The Cl–Na complex (Cl_{O}–Na_{Cu}) in cubic Cu2O (Pn-3m) (charge +1, atom: Cu with 2 O at 1.98 to 1.99 Å and 4 Cu at 2.38 to 2.58 Å, 2.6 Å from the defect) was studied in HSE06 ΔSCF on r2SCAN geometries (remark: such values missed their lab check, which had only other elements), where its ΔEB(Cu 2p) relative to the perfect crystal equals 0.33 eV.
Within r2SCAN+rVV10, EtSH adsorbed on β-Si3N4(0001) with 6.0 Cl and 6.0 NH per nm² (not dissociated, surface concentration 0.67E14 cm-2) is found to have a min. nonbonded d(H···Cl), H in adsorbate, Cl in surface of 2.90 Å.
An O atom (bonded to 2 In and 1 Zn; to 3 In and 1 Zn without the defect; 3.19 Å from the defect) at an O vacancy holding one H (charge -1; as H on metal; the missing O was bonded to 4 Zn; nearest metals Zn at 1.6 Å, Zn at 1.6 Å, Zn at 1.8 Å, Zn at 2.1 Å and Zn at 3.3 Å) in amorphous In-Zn oxide (In:Zn = 1:2) was studied in LAK on r2SCAN geometries (remark: such values missed their lab check; a learned potential made the glass; it may ionize in a larger cell; metals trap two of the electrons, and in HSE06 such forms are almost never as stable as charge +1), where its ¹⁷O quadrupole coupling C_Q (eQV_zz/h) equals 2.57 MHz.
Within r2SCAN+rVV10//rev-vdW-DF2, the reaction IrCp(CO)2* → Ir(cyclo[CCHCHCHCH])(CO)2* + H* on Ir(111) precovered with 1.9 (Cp) per nm² (surface cell area 1.61 nm²) (remark: the same calculation in rev-vdW-DF2 missed its lab check on clean surfaces' barriers; an adsorbate's ring lies on the surface, and has nearly left its metal; the layer has a lower arrangement that the search missed) is found to have an activation energy from the adsorbed reactant of 0.52 eV.
Within r²SCAN, the Mg–P complex (Mg_{Ga}–P_{N}) in wurtzite GaN (lowest formation energy configuration for each q) (remark: the pair may not be bound; not checked against measurements) is found to have an acceptor ionization energy (-/0) of 0.66 eV, a dε(0/-1)/dP, referenced to the VBM of 3 meV/GPa and a pressure dependence of the (0/-1) level depth below EC, d(EC − ET)/dP of 33 meV/GPa.
Within r²SCAN, interstitial H in amorphous In-Si oxide (In:Si = 14:1) (Fermi level at the conduction band minimum, against ½H2) (remark: a learned potential made the glass; not checked against measurements) is found to have a standard deviation across samples of the minimum formation energy over all sites, charge +1 of 0.12 eV and a standard deviation across samples of the formation energy at the most stable site in charge state -1 (hydride only for charge -1) of 0.30 eV.
Within r2SCAN on r2SCAN+rVV10 geometries, intact adsorbed SiH3(NiPr2) on bare cubic TaN(100), distorted (coverage 0.65 per nm²) (remark: the thin slab distorts; the surface is metastable, as it has a lower form; at best metastable, as a reacted form is lower) is found to have a Φ (with adsorbate) of 2.98 eV.
Within r²SCAN, the Ca–Nb complex (Ca_{Hf}–Nb_{Hf}) in monoclinic HfO2 (lowest formation energy configuration for each q) (remark: the pair may not be bound; not checked against measurements) is found to have a (3-/2-) defect level above the top of the valence band of 4.27 eV, a dε(-2/-3)/dP, referenced to the VBM of 34 meV/GPa and a pressure dependence of the (-2/-3) level depth below EC, d(EC − ET)/dP of -29 meV/GPa.
Within r2SCAN on r2SCAN+rVV10 geometries, the reaction Ta-O + CH3OH → Ta-OCH3 + H-O of one molecule with one Ta-O bond in Ta2O5 with an amorphous structure (attack at the Ta of one TaO6 unit, 1.84 Å bond taken as typical, leaving O shared by 2 Ta with a bridging angle of 145°) (remark: barely checked against measurements; a learned potential made the glass; other bonds change too; probably about 0.2 eV too low, to judge by coupled cluster on molecules; the search is unsure in glasses with a metal; the attacked bond doesn't fully break; includes a lasting rearrangement of the glass; a higher saddle may lie on the way; the search may have missed a lower form) is found to have a barrier height ΔE‡ relative to the infinitely separated molecule and glass of 2.34 eV.
An O atom (bonded to 4 In at 2.08 to 2.24 Å) in amorphous InGaO_x (In/Ga = 2/1) (pristine structure from quench run 3) was studied in LAK on r2SCAN geometries (remark: such values missed their lab check; a learned potential made the glass), where its ¹⁷O quadrupole coupling C_Q (eQV_zz/h) equals 2.20 MHz.
Within LAK with a full core hole on r2SCAN geometries, an O atom (neighbours In at 2.05 Å (which has 6 O), In at 2.10 Å (5 O), In at 2.10 Å (5 O); 2.07 Å from the defect) at an O vacancy (charge +2; the missing O was bonded to 3 In; nearest metals In at 1.8 Å, In at 2.4 Å, In at 2.5 Å, In at 3.2 Å and In at 3.3 Å) in amorphous In-Ga-Zn-O (In:Ga:Zn = 10:1:1) (broadened by 1 eV, energy scale aligned to the experimental peak of ZnO) (remark: such values missed their lab check; a learned potential made the glass) is found to have an onset energy of the oxygen K-edge NEXAFS spectrum at the 0.25 Mb level of 530.95 eV, an intensity-weighted mean energy of the O K-edge absorption (528–548 eV) of 538.69 eV, an O K-edge XAS peak position (1st of 6 peaks) of 532.0 eV, a position of the 2nd of 6 oxygen K-edge absorption peaks of 534.2 eV, an O K-edge absorption peak energy (3rd of 6 peaks) of 537.2 eV and an O K-edge XAS peak position (4th of 6 peaks) of 541.0 eV.
Within r2SCAN with semicore states, an O atom (bonded to 2 In and 1 Zn at 1.93 to 2.14 Å) in amorphous InZnO_x (In/Zn = 5/1) (pristine structure from quench run 4) (remark: such values missed their lab check; a learned potential made the glass) is found to have a ¹⁷O quadrupole coupling C_Q (eQV_zz/h) of 1.81 MHz.
Within r2SCAN on r2SCAN+rVV10 geometries, a surface Ga atom (bonded to 3 As, and to O of the adsorbate; 2.6 Å below the adsorbate-free surface's top heavy atom) beside intact adsorbed O2 on clean In0.5Ga0.5As(110) (adsorbed at an areal density of 0.69/nm²) (remark: the alloy is an ordered stand-in; a bond of the surface opens) is found to have a Ga Bader charge (ground state) of 1.00 e and a Ga Bader charge (core-hole state, incl. hole charge) of 0.99 e.
One NO molecule in SiO2 in a low-density amorphous state (TS geometry at one supercell's bottleneck, centred 3.23 Å from the nearest atom of the empty host, with a closest N–O contact of 3.22 Å) was studied in r2SCAN+rVV10 (remark: the glass is a bond-switching model; the search can miss sites where the gas takes an electron or reacts; the top is approximate, as no saddle converged), where its net Bader charge on the molecule equals 0.00 e, its guest-to-free-molecule spin moment ratio equals 0.99, its molecular bond length d equals 1.165 Å, its displacement of the most displaced atom of the amorphous host equals 0.01 Å and its glass strain energy equals 0.00 eV.
The Mg–H complex (Mg_{Ti}–H_{i}) in rutile TiO2 (charge 0, spin 1/2, about C1 symmetry, nucleus: O with 3 Ti at 1.93 to 1.98 Å, 2.69 Å from the atom with the most spin) was studied in PBEsol on HSE06 geometries (remark: this charge is never the stable one), where its isotropic hyperfine interaction with the oxygen-17 nucleus equals -3.12 MHz, its anisotropic ¹⁷O hyperfine coupling constant b (A∥ = a + 2b) equals -6.45 MHz, its quadrupolar coupling constant χ of oxygen-17 equals 0.93 MHz and its N↑ − N↓ in the atom's Voronoi cell equals 0.040 electrons.
Within HSE06, C on O's site in rutile SnO2 (P42/mnm) (charge +3, spin 1/2, about C1 symmetry, nucleus: Sn with 5 O at 2.00 to 2.04 Å, 2.81 Å from the atom with the most spin) (remark: this charge is never the stable one; a lower, rearranged state exists) is found to have a N↑ − N↓ in the atom's Voronoi cell of 0.045 electrons, a PAW-sphere s spin population of the atom of 0.008 electrons, a net p-electron spin within the atom's projector augmented-wave sphere of 0.013 electrons, a d-orbital spin population in the atom's PAW sphere of 0.012 electrons and a f component of the site's PAW-sphere spin magnetisation of 0.002 electrons.
Within r²SCAN, In at the Σ7 (321)[-111] symmetric tilt grain boundary in bcc Mo (one solute atom per 0.93 nm²) (remark: not checked against measurements) is found to have a free-surface segregation energy, ΔE_seg^FS, relative to substitutional solute in bulk Mo, with the solute where cleavage leaves it (negative = segregation favored) of -1.98 eV.
N migration by the interstitial mechanism in VSi2 (P6222) (at the highest saddle for diffusion within the (001) plane, N next to 3 Si and 2 V) was studied in r²SCAN (remark: rough, from a coarse k-mesh), where its relaxation volume equals 10.4 Å³.
Within PBEsol on r2SCAN+rVV10 geometries, a shorted capacitor of tetragonal (P4mm) BaTiO3 (001) between Fe(001) electrodes (16 cation planes thick, ending in TiO2 below and BaO above, bcc Fe strained to fit the film, abrupt single-domain model, polarized away from the top interface) (remark: not checked against measurements; carriers spilled into the film in r2SCAN+rVV10, so barriers and fields reflect a pinned band edge, not the interface) is found to have an internal electric field along the film normal (positive along the polarization) of 0.0 MV/cm.
Within r2SCAN on r2SCAN+rVV10 geometries, Mo-site-doped 2H-MoSe2 (P63/mmc) with an atomic ratio Tc/(Mo + Tc) of 4.17% (6.7×10²⁰ cm⁻³) (3D bulk layered phase, charge-neutral ordered dopants, undoped r2SCAN+rVV10 cell, mm2 dopant site, no spin-orbit) (remark: not checked against measurements; another form is close in energy, and other methods may prefer it) is found to have a computed centroid of the majority-spin Tc d-derived in-gap level, measured from the valence band maximum of 0.66 eV, a computed Ed,min − EV for the majority-spin Tc d level in the gap of 0.54 eV, a computed top of the majority-spin-channel Tc d defect band in the gap, referenced to the VBM of 0.73 eV, a majority-spin in-gap Tc d level occupation of 100 % and a Tc-projected weight of the spin-majority Tc d gap state of 28 %.
Within r2SCAN+rVV10, the etch step (*Ge)2(*GeH)Ge(OH) + HF(g) → (*Ge)2GeF(OH) + *GeH2 (HF breaking the Ge-Ge dimer bond) on slab of Ge(100)-(2×1) with one OH and one H bonded to every dimer, OH lining one side of the row and H the other (Ge centre, initial d(Ge–O) = 1.80 Å, d(Ge–Ge) = 2.44, 2.45, 2.51 Å, breaking the bond initially 2.51 Å long, 1.28 nm² cell) (remark: so low a frequency is only rough) is found to have a transition-state imaginary frequency ν‡ (lower limit) of 141 cm^-1.
The Si–Y complex (Si_{Ge}–Y_{Ge}) in hexagonal GeO2 (charge 0, spin 1/2, about C1 symmetry, nucleus: Ge with 4 O at 1.70 to 1.77 Å, 4.04 Å from the atom with the most spin) was studied in r2SCAN on HSE06 geometries (remark: a lower, rearranged state exists; the isotropic part lacks core polarization), where its ⁷³Ge Fermi contact hyperfine interaction equals 2.80 MHz and its uniaxial part (A∥ − A_iso)/2 of the Ge-73 hyperfine tensor equals -0.10 MHz.
Within rev-vdW-DF2, the reaction Pt(CH3)3(Cp)* → Pt(CH2)(CH3)2(Cp)* + H* on Si-terminated PtSi(011) (axes b < a < c) precovered with 5.7 Cl per nm² (surface cell area 1.58 nm²) (remark: this method missed its lab check on clean surfaces' barriers; the surface itself rearranges; the layer rearranges into a higher form than its reference, and a lower one may exist) is found to have an activation energy from the adsorbed reactant of 2.75 eV and an ETS relative to the gas-phase reactant of 2.32 eV.
the decomposition of adsorbed MoCl4 to adsorbed MoCl3 and adsorbed Cl on silicon-terminated tetragonal MoSi2(112) with 8.1 preadsorbed chlorine atoms per square nanometer (surface cell area 1.24 nm²) was studied in harmonic transition-state theory on RPBE//rev-vdW-DF2 (remark: the layer has a lower arrangement that the search missed; the surface itself rearranges; may include a further rebuilding of the surface; no saddle, and the path may rise further; may be too fast, as any rise to the separated fragments isn't counted), where its log10 of the reactive sticking coefficient at 300 °C, neglecting site blocking by the layer equals -45.9.